DFT results

r2SCAN predicts that the (11-20) surface of CsNO2 (P3121) has a surface energy of 0.17 J/m². r2SCAN predicts that the (11-2) face of monoclinic Sr5Si2N6 (C2/c) has a surface energy of 0.91 J/m².